Relaxed structures from a DFT study of the Al vacancy at the Al core of the 30° Shockley partial in AlAs (F-43m)

They can include metastable forms and reference structures, such as a clean host or a free molecule. Learned potentials proposed many of the starting structures, and made any amorphous part.

The defect in the dipole's cell (Al287As288, charge -1), relaxed in r2SCAN:
575
Lattice="21.4726 -19.6914 0.9582 20.3661 19.6914 -0.876 0 0 16.0645" pbc="T T T"
As 12.508 9.421 -0.381
Al 14.841 10.246 -0.265
Al 28.776 10.213 -0.32
As 14.858 12.713 -0.251
As 17.218 6.143 -0.207
As 24.192 6.125 -0.168
Al 26.508 6.94 -0.216
Al 19.546 6.951 -0.171
As 19.512 9.409 -0.197
As 26.466 9.398 -0.237
Al 21.835 10.22 -0.188
As 21.832 12.679 -0.166
Al 17.194 13.519 -0.176
Al 24.147 13.492 -0.191
As 21.951 2.853 -0.083
Al 17.292 3.688 -0.135
Al 24.267 3.665 -0.095
As 17.25 15.978 -0.093
As 24.168 15.952 -0.123
Al 19.586 16.807 -0.071
Al 15.242 0.416 0.037
Al 22.09 0.397 0.036
As 12.995 -0.462 0.119
As 26.787 -0.407 0.095
Al 29.129 0.395 0.214
Al 13.014 -2.927 0.271
Al 26.918 -2.859 0.261
As 29.331 -6.962 0.386
As 31.659 -3.617 0.42
Al 10.742 -6.316 0.453
Al 31.654 -6.082 0.481
As 10.777 -3.902 0.457
As 8.402 -7.03 0.58
Al 6.1 -2.906 0.694
Al 33.998 -2.741 0.672
As 6.149 -0.432 0.832
As 33.982 -0.265 0.754
Al 3.909 0.441 0.934
As 41.237 -0.42 1.043
Al 38.919 0.411 1.106
As 4.237 2.883 1.186
Al 6.596 3.684 1.257
Al 34.433 3.753 1.426
As 6.653 6.144 1.362
As 34.587 6.206 1.484
Al 8.998 6.936 1.547
Al 11.343 10.273 1.605
As 9.596 -0.618 1.745
As 32.274 2.739 1.664
As 11.442 2.818 1.657
As 13.707 6.14 1.704
Al 29.961 7.002 1.684
As 29.937 9.451 1.681
Al 13.767 3.681 1.782
As 20.712 6.131 1.846
As 27.663 6.143 1.787
Al 23.034 6.94 1.841
Al 16.039 6.96 1.785
As 16.019 9.421 1.751
As 22.994 9.4 1.818
Al 18.349 10.231 1.807
Al 25.312 10.209 1.782
As 18.36 12.691 1.828
As 25.298 12.668 1.802
As 18.465 2.862 1.897
As 25.418 2.851 1.919
Al 20.788 3.672 1.917
Al 27.728 3.676 1.856
Al 20.683 13.507 1.851
As 20.734 15.968 1.923
Al 23.054 16.798 1.911
Al 11.787 0.403 2.046
Al 21.07 -15.99 2.146
As 16.314 -0.414 2.099
As 23.245 -0.427 2.059
As 30.478 -0.287 2.134
Al 18.623 0.408 2.058
Al 25.552 0.39 2.051
As 18.76 -16.819 2.181
As 21.14 -13.529 2.23
Al 23.461 -12.71 2.241
Al 21.136 -6.149 2.246
As 21.077 -3.693 2.181
Al 16.441 -2.872 2.205
Al 23.397 -2.879 2.192
Al 16.52 -12.689 2.283
As 16.53 -10.231 2.317
As 23.487 -10.249 2.273
Al 18.841 -9.42 2.273
Al 25.814 -9.431 2.32
As 18.82 -6.963 2.259
As 25.81 -6.973 2.297
Al 14.18 -6.168 2.34
As 14.141 -3.707 2.299
As 28.111 -3.685 2.289
Al 30.402 -2.696 2.342
Al 28.139 -6.136 2.37
Al 9.563 -3.021 2.383
As 30.493 -10.28 2.464
Al 11.892 -9.455 2.457
As 11.879 -7.004 2.486
As 32.824 -6.944 2.513
Al 7.241 -6.217 2.6
Al 35.144 -6.086 2.678
As 7.253 -3.763 2.651
As 35.161 -3.6 2.727
Al 7.497 0.411 2.722
Al 37.518 -2.832 2.845
As 2.837 -0.428 2.947
As 37.546 -0.362 3.004
Al 0.544 0.417 2.989
Al 35.148 0.519 2.97
As 7.819 2.821 3.252
As 35.613 2.92 3.395
Al 33.416 6.973 3.515
Al 10.189 3.592 3.598
Al 31.152 3.72 3.566
As 10.182 6.075 3.585
As 12.51 9.42 3.634
As 31.106 6.187 3.664
Al 12.512 6.945 3.689
Al 28.78 10.241 3.701
Al 14.838 10.261 3.736
As 14.848 12.733 3.732
As 28.867 2.849 3.85
As 14.949 2.858 3.83
As 17.215 6.137 3.809
Al 19.545 6.949 3.846
Al 26.513 6.944 3.801
As 19.515 9.41 3.819
As 26.473 9.407 3.783
Al 21.84 10.222 3.829
As 21.843 12.686 3.85
Al 17.185 13.535 3.82
Al 24.162 13.503 3.826
Al 29.009 0.365 3.904
As 21.958 2.855 3.939
Al 17.284 3.677 3.886
Al 24.273 3.668 3.923
As 24.197 6.129 3.852
As 17.232 15.998 3.878
As 24.213 15.97 3.892
Al 19.566 16.812 3.927
As 22.225 -16.815 4.143
As 19.8 -0.42 4.066
As 26.689 -0.425 4.076
Al 15.093 0.41 4.075
Al 22.104 0.399 4.062
Al 17.567 -15.993 4.185
Al 24.551 -15.985 4.159
Al 19.97 -12.709 4.242
As 17.607 -3.698 4.21
As 24.569 -3.703 4.222
Al 19.915 -2.876 4.182
As 12.753 -0.428 4.183
As 17.656 -13.527 4.277
As 24.624 -13.527 4.251
Al 26.956 -12.711 4.319
As 19.995 -10.247 4.277
As 26.99 -10.249 4.34
Al 15.366 -9.437 4.337
Al 22.315 -9.431 4.277
As 15.35 -6.98 4.332
As 22.3 -6.972 4.262
Al 17.658 -6.155 4.27
Al 24.625 -6.158 4.289
Al 12.958 -2.884 4.292
Al 26.894 -2.871 4.251
As 13.063 -10.268 4.43
Al 29.324 -9.427 4.447
As 29.332 -6.958 4.4
As 31.661 -3.603 4.389
Al 10.688 -6.152 4.479
Al 31.656 -6.072 4.489
As 10.645 -3.659 4.489
As 8.393 -6.996 4.601
Al 6.172 -2.908 4.707
Al 34.001 -2.787 4.772
As 6.429 -0.439 4.8
Al 4.083 0.408 4.92
As 41.15 -0.412 5.012
Al 38.832 0.425 5.019
As 34.14 -0.335 5.093
As 4.265 2.865 5.193
Al 6.612 3.674 5.257
As 6.661 6.138 5.367
Al 34.51 3.741 5.458
As 34.574 6.196 5.516
As 32.203 3.03 5.648
Al 9.002 6.936 5.556
Al 11.343 10.272 5.619
As 11.4 2.789 5.698
As 13.696 6.123 5.724
Al 29.961 6.989 5.678
As 29.939 9.441 5.69
Al 13.745 3.658 5.807
As 27.667 6.129 5.805
Al 16.03 6.957 5.796
As 16.011 9.424 5.756
As 22.994 9.397 5.835
Al 18.343 10.238 5.816
Al 25.312 10.204 5.8
As 18.351 12.702 5.83
As 25.293 12.662 5.824
As 18.471 2.862 5.912
As 25.431 2.852 5.942
Al 20.793 3.672 5.935
Al 27.747 3.661 5.86
As 20.715 6.13 5.863
Al 23.037 6.938 5.859
Al 20.678 13.515 5.857
As 20.726 15.978 5.92
Al 23.049 16.808 5.907
As 30.033 -0.441 6
Al 21.045 -15.99 6.149
As 16.333 -0.42 6.056
As 23.252 -0.425 6.095
Al 18.634 0.408 6.05
Al 25.561 0.395 6.077
As 18.725 -16.816 6.172
As 21.13 -13.529 6.24
As 21.077 -3.694 6.206
Al 16.44 -2.877 6.206
Al 23.397 -2.88 6.213
Al 16.513 -12.696 6.302
Al 23.452 -12.706 6.255
As 16.525 -10.237 6.339
As 23.483 -10.247 6.288
Al 18.838 -9.425 6.292
Al 25.811 -9.434 6.337
As 18.817 -6.966 6.282
As 25.804 -6.976 6.312
Al 14.183 -6.175 6.34
Al 21.135 -6.152 6.266
As 14.141 -3.715 6.277
As 28.09 -3.698 6.299
Al 30.415 -2.831 6.337
Al 11.662 0.389 6.265
Al 32.17 0.668 6.286
Al 11.892 -9.464 6.435
As 11.881 -7.014 6.432
Al 28.133 -6.15 6.384
As 30.494 -10.28 6.477
As 32.83 -6.945 6.523
Al 7.237 -6.231 6.636
Al 9.536 -3.018 6.622
Al 35.168 -6.137 6.704
As 7.231 -3.781 6.709
As 35.217 -3.676 6.759
Al 37.57 -2.873 6.868
As 2.832 -0.413 6.883
Al 0.518 0.42 6.941
Al 7.369 0.436 6.939
As 37.786 -0.421 7.056
Al 35.483 0.39 7.094
As 9.542 -0.61 7.241
As 7.782 2.856 7.287
As 35.654 2.859 7.42
Al 33.425 7.01 7.543
Al 10.166 3.61 7.627
As 10.173 6.088 7.602
As 12.51 9.421 7.65
Al 31.154 3.809 7.717
As 31.106 6.249 7.694
Al 12.508 6.947 7.705
Al 28.782 10.203 7.725
As 14.971 2.86 7.844
As 17.218 6.146 7.82
Al 26.516 6.932 7.82
As 19.51 9.413 7.829
As 26.47 9.392 7.802
Al 14.845 10.244 7.757
Al 21.834 10.222 7.841
As 14.863 12.709 7.764
Al 17.197 13.521 7.846
Al 24.144 13.494 7.839
As 28.898 2.851 7.881
Al 17.293 3.69 7.897
Al 24.279 3.662 7.946
As 24.199 6.122 7.873
Al 19.545 6.954 7.858
As 21.828 12.683 7.86
As 17.256 15.983 7.917
As 24.163 15.955 7.903
As 21.961 2.853 7.96
Al 19.591 16.81 7.95
As 22.214 -16.814 8.14
As 19.779 -0.413 8.093
As 26.707 -0.427 8.118
Al 15.243 0.416 8.072
Al 22.099 0.397 8.093
Al 29.014 0.375 8.063
Al 17.585 -15.996 8.204
Al 24.549 -15.989 8.158
As 17.593 -3.688 8.229
As 24.58 -3.699 8.24
Al 19.907 -2.87 8.201
As 12.996 -0.463 8.154
As 17.664 -13.53 8.292
As 24.624 -13.529 8.256
Al 19.976 -12.709 8.259
Al 26.96 -12.72 8.328
As 19.999 -10.247 8.294
Al 22.318 -9.429 8.295
As 22.306 -6.97 8.279
Al 24.631 -6.154 8.307
Al 17.651 -6.147 8.288
Al 13.014 -2.928 8.305
Al 26.907 -2.875 8.28
As 26.994 -10.253 8.354
As 13.05 -10.225 8.449
Al 15.363 -9.424 8.356
As 15.338 -6.965 8.352
As 29.341 -6.954 8.414
As 31.698 -3.594 8.409
Al 29.328 -9.428 8.463
Al 10.743 -6.319 8.488
Al 31.671 -6.079 8.503
As 10.777 -3.904 8.492
As 8.404 -7.037 8.62
Al 6.096 -2.906 8.723
Al 34.079 -2.853 8.789
As 6.142 -0.431 8.854
Al 3.9 0.442 8.949
Al 32.288 0.66 8.888
As 41.247 -0.417 9.051
Al 38.937 0.416 9.096
As 34.443 -0.444 9.16
As 4.232 2.884 9.211
Al 6.593 3.684 9.286
As 6.652 6.144 9.393
Al 34.571 3.75 9.465
As 34.595 6.199 9.522
Al 8.998 6.935 9.579
Al 11.343 10.269 9.636
As 11.441 2.818 9.689
As 32.295 2.977 9.704
As 13.706 6.139 9.736
Al 29.977 6.968 9.744
As 29.946 9.425 9.73
As 9.59 -0.617 9.774
Al 13.765 3.681 9.813
As 27.675 6.128 9.829
Al 16.039 6.958 9.814
As 16.018 9.418 9.778
As 22.991 9.402 9.849
Al 18.348 10.23 9.835
Al 25.31 10.209 9.814
As 25.294 12.669 9.833
As 18.466 2.864 9.93
Al 27.757 3.664 9.888
As 20.711 6.134 9.877
Al 23.033 6.942 9.874
As 18.359 12.69 9.853
Al 20.682 13.509 9.879
As 20.734 15.969 9.949
Al 23.053 16.8 9.939
As 25.446 2.849 9.966
Al 20.79 3.675 9.952
As 16.315 -0.414 10.134
As 23.284 -0.42 10.119
As 30.322 -0.358 10.068
Al 11.782 0.402 10.078
Al 18.623 0.411 10.097
Al 25.603 0.394 10.13
As 18.746 -16.814 10.194
Al 21.063 -15.988 10.165
As 21.085 -3.689 10.217
Al 16.44 -2.872 10.239
Al 23.407 -2.876 10.231
As 21.139 -13.526 10.257
Al 16.531 -12.69 10.317
Al 23.462 -12.706 10.27
As 16.532 -10.233 10.35
As 23.492 -10.244 10.304
Al 18.844 -9.42 10.306
As 18.823 -6.962 10.293
As 25.821 -6.962 10.328
Al 21.14 -6.146 10.28
As 14.14 -3.709 10.332
As 28.133 -3.67 10.315
Al 25.82 -9.424 10.351
Al 14.179 -6.171 10.374
Al 28.154 -6.131 10.4
Al 9.559 -3.02 10.415
Al 30.466 -2.795 10.36
As 30.493 -10.28 10.496
Al 11.895 -9.464 10.494
As 11.879 -7.011 10.521
As 32.832 -6.945 10.545
Al 7.238 -6.217 10.633
Al 35.177 -6.162 10.734
As 7.248 -3.762 10.683
Al 7.488 0.411 10.749
As 35.233 -3.705 10.805
Al 37.578 -2.875 10.897
As 2.847 -0.426 10.969
Al 0.559 0.422 11.007
As 37.795 -0.415 11.105
Al 35.505 0.46 11.178
As 7.815 2.821 11.282
As 35.676 2.907 11.462
Al 10.185 3.59 11.629
As 10.179 6.073 11.616
Al 33.443 6.962 11.569
As 31.145 6.131 11.728
Al 12.509 6.941 11.721
As 12.509 9.415 11.668
Al 28.78 10.236 11.736
Al 31.196 3.658 11.791
As 17.211 6.138 11.841
Al 26.513 6.94 11.837
As 19.511 9.412 11.85
As 26.473 9.403 11.814
Al 14.846 10.23 11.779
As 14.867 12.69 11.791
As 14.946 2.858 11.862
As 28.9 2.866 11.921
Al 17.28 3.679 11.916
As 24.197 6.13 11.884
Al 19.54 6.951 11.877
Al 21.835 10.225 11.859
As 21.839 12.689 11.881
Al 17.199 13.506 11.864
Al 24.158 13.506 11.856
As 17.261 15.964 11.934
As 24.209 15.973 11.924
As 21.965 2.857 11.971
Al 24.282 3.67 11.961
Al 19.589 16.8 11.971
As 19.811 -0.416 12.102
As 26.845 -0.408 12.143
Al 15.087 0.409 12.106
Al 22.119 0.401 12.106
Al 29.188 0.432 12.111
As 22.222 -16.809 12.165
Al 17.616 -15.982 12.233
Al 24.55 -15.983 12.185
As 17.61 -3.696 12.242
Al 19.919 -2.873 12.216
As 12.747 -0.429 12.214
As 17.674 -13.518 12.313
As 24.626 -13.523 12.28
Al 19.986 -12.7 12.277
Al 26.958 -12.707 12.35
As 20.005 -10.238 12.31
Al 22.325 -9.42 12.31
As 22.314 -6.959 12.294
Al 17.661 -6.155 12.303
Al 24.642 -6.143 12.323
As 24.599 -3.684 12.255
Al 12.955 -2.885 12.323
Al 26.934 -2.864 12.299
As 26.994 -10.243 12.372
Al 15.371 -9.44 12.373
As 15.352 -6.982 12.365
As 29.343 -6.948 12.433
As 31.694 -3.588 12.443
As 13.068 -10.278 12.466
Al 29.329 -9.422 12.48
Al 10.686 -6.153 12.509
Al 31.671 -6.073 12.525
As 10.642 -3.659 12.519
As 8.392 -6.999 12.632
Al 6.167 -2.905 12.738
Al 34.073 -2.847 12.812
As 6.427 -0.437 12.832
Al 4.082 0.41 12.954
As 34.342 -0.409 13.135
As 41.255 -0.43 13.07
Al 38.976 0.422 13.107
As 4.261 2.868 13.223
Al 6.61 3.674 13.287
As 6.66 6.138 13.398
Al 34.592 3.732 13.549
As 34.596 6.189 13.566
Al 9.001 6.935 13.588
As 11.397 2.788 13.73
Al 29.971 6.973 13.726
As 29.942 9.429 13.719
Al 11.341 10.271 13.651
As 32.319 2.922 13.85
Al 13.742 3.656 13.839
As 13.694 6.121 13.757
As 27.67 6.131 13.838
Al 16.03 6.95 13.835
As 16.013 9.413 13.804
Al 25.307 10.207 13.828
As 18.467 2.863 13.94
Al 27.751 3.666 13.942
As 20.71 6.133 13.892
Al 23.031 6.942 13.888
As 22.99 9.4 13.864
Al 18.344 10.229 13.856
As 18.356 12.691 13.878
As 25.291 12.665 13.853
Al 20.682 13.509 13.897
Al 23.055 16.806 13.948
As 25.44 2.85 13.975
Al 20.788 3.676 13.961
As 20.734 15.971 13.969
As 16.328 -0.421 14.085
As 23.299 -0.416 14.123
Al 18.627 0.409 14.076
Al 25.629 0.395 14.128
As 18.763 -16.81 14.222
Al 21.072 -15.982 14.188
As 21.088 -3.687 14.236
Al 16.439 -2.877 14.236
Al 23.411 -2.872 14.245
As 30.3 -0.379 14.238
As 21.144 -13.521 14.276
Al 16.531 -12.693 14.343
Al 23.463 -12.698 14.289
As 23.492 -10.238 14.321
Al 18.845 -9.42 14.325
As 18.824 -6.961 14.314
As 25.819 -6.961 14.345
Al 21.142 -6.145 14.297
As 14.139 -3.716 14.307
As 28.123 -3.672 14.341
Al 11.659 0.389 14.297
As 16.533 -10.234 14.374
Al 25.82 -9.422 14.37
Al 14.182 -6.175 14.371
Al 28.15 -6.132 14.42
Al 30.463 -2.83 14.428
As 30.493 -10.281 14.51
Al 11.892 -9.464 14.466
As 11.88 -7.014 14.461
Al 32.552 0.552 14.526
As 32.827 -6.947 14.564
Al 7.234 -6.225 14.663
Al 35.171 -6.16 14.747
As 7.229 -3.776 14.739
Al 9.534 -3.016 14.653
As 35.227 -3.709 14.816
Al 37.582 -2.901 14.911
As 2.857 -0.417 14.934
Al 0.552 0.417 15.011
Al 7.367 0.437 14.974
As 37.89 -0.457 15.102
Al 35.621 0.365 15.15
As 9.54 -0.609 15.276
As 7.78 2.857 15.319
As 35.712 2.85 15.504
As 10.173 6.088 15.635
Al 33.421 7.018 15.583
Al 10.165 3.61 15.659
As 31.114 6.226 15.728
Al 12.507 6.947 15.738
As 14.97 2.859 15.875
As 28.902 2.861 15.938
Al 31.186 3.778 15.884
As 19.772 -0.414 16.112
As 22.227 -16.814 16.185
Al 24.556 -15.988 16.196
Al 19.906 -2.87 16.228
Al 17.617 -15.985 16.256
As 17.681 -13.522 16.333
As 24.627 -13.529 16.291
Al 19.988 -12.702 16.295
As 20.006 -10.24 16.327
Al 22.324 -9.423 16.327
As 22.312 -6.964 16.311
Al 17.652 -6.146 16.319
Al 24.637 -6.146 16.34
As 17.593 -3.687 16.258
As 24.59 -3.69 16.27
Al 26.961 -12.721 16.361
As 26.991 -10.256 16.387
Al 15.363 -9.421 16.388
As 15.339 -6.962 16.382
As 13.048 -10.218 16.477
Al 29.324 -9.431 16.496
